DFT results

orthorhombic Sr$_3$PtSb$_2$ in #62 was studied in r2SCAN+rVV10, where its E_above_hull equals 14 meV atom⁻¹, its atomisation energy per atom equals 4.08 eV/atom, its density equals 6.19 g/cc and its energy of formation including the spin-orbit interaction equals -1.145 eV/atom.
orthorhombic La$_3$SbN$_2$ in #59 was studied in r²SCAN, where its r²SCAN energy gap without spin-orbit interaction equals 0.14 eV.
La3Rh4Si2 in C2/m was studied in r²SCAN, where its g(E$_F$) equals 0.48 per eV per atom.
monoclinic KLiPuBr$_5$ in #15 was studied in r2SCAN+rVV10, where its splitting between the top valence band and the next same-spin band equals 0.00 eV and its absolute energy difference between the majority- and minority-spin VBMs equals 1.74 eV.
Ru6GaAl5 in Immm was studied in r²SCAN, where its visible transmittance T$_{vis}$ at a film thickness of 10 nm equals 65 %, its hyperbolic bandwidth equals 0.00 eV and its mean imaginary part of the interband dielectric function from 800 to 2500 nm equals 6.4.
LiP in P212121 was studied in r²SCAN, where its energy separation between the two highest valence bands equals 0.67 eV.
orthorhombic lead monosulfide in #63 was studied in r2SCAN+rVV10, where its average QTAIM charge of Pb equals 1.02 e and its average QTAIM charge of S equals -1.02 e.
hexagonal CsScCl$_3$ in #194 was studied in r2SCAN+rVV10, where its magnetic moment per atom equals 0.0 Bohr magnetons per atom.
Within r2SCAN+rVV10, monoclinic RbAcSnS$_3$ in #11 is found to have an average QTAIM charge of Rb of 0.83 e, an average QTAIM charge of Ac of 2.05 e, an average QTAIM charge of Sn of 0.87 e and an average QTAIM charge of S of -1.25 e.
orthorhombic VIrPd$_2$ in #38 was studied in r²SCAN, where its resistivity–mean free path product along the worst axis equals 26.9 ×10⁻¹⁶ Ω m².
orthorhombic CsGaO$_2$ in #64 was studied in r²SCAN, where its energy separation between the two highest valence bands equals 0.00 eV.
The Mössbauer signal from 151Eu nuclei in monoclinic Na$_5$EuTaAs$_4$ in #9 was studied in r2SCAN+rVV10, where its Eu isomer shift δ (vs. EuF$_3$) equals -9.8 mm/s, its Eu quadrupole coupling constant equals -11.50 mm/s, its V$_{zz}$(Eu) equals -9.15 ×10²¹ V/m² and its electric field gradient asymmetry η at the europium nucleus equals 0.32.